crystal	system	theory	remark	result
La-doped rutile TiO$_{2}$ with 2 La replacing Ti and 1 O vacancy per 8 formula units	lowest arrangement found, (001) film at 0% biaxial strain, space group P1, the ideal rutile cell's axes a ≤ b	r²SCAN+rVV10	this method missed its lab check; the rutile cell is partly reconstructed; r2SCAN+rVV10 missed a lab check of how strain shifts anatase's soft mode; undoped rutile TiO2 comes out much too soft	soft-mode frequency (E ∥ b) 221 cm⁻¹; soft-mode wavenumber along c 208 cm⁻¹; proportion of the ionic dielectric response along c arising from the soft phonon 0.12
V_O in a-In-Ga-Zn-O (In:Ga:Zn = 3:1:2)	168-atom sample no. 4	r²SCAN + transition-state theory	a learned potential made the glass; not checked against measurements; corrected for the glass's own relaxation	log10 D (cm²/s) at 100 °C, q = +2 -20.9
ScF3(100) at its fivefold site	ligand transfer F* + Si(CH3)3(NMe2) → NMe2* + SiF(CH3)3, which hands NMe2 to a top Sc atom (originally bonded to 5 F), 1.62 nm² cell	rev-vdW-DF2//r²SCAN+rVV10	r2SCAN+rVV10 missed its lab check on barriers	reaction barrier with respect to the adsorbed reactant 1.84 eV; apparent activation barrier relative to the separated reactants 0.44 eV; reverse activation energy from the adsorbed products 0.73 eV
HCOOH* → HCO* + OH* on Ru(0001) precovered with 11.8 F atoms/nm²	1.02 nm² cell	rev-vdW-DF2	this method missed its lab check on clean surfaces' barriers; the barrier may be too high, as the path starts above the reactants' lowest state	reaction barrier measured from the adsorbed reactant 2.03 eV; E$_{a}$,rev (from separately adsorbed products) 0.44 eV; TS energy vs. gas-phase reactant 0.68 eV; E$_{TS}$(covered) − E$_{TS}$(clean), both relative to the gas phase 1.26 eV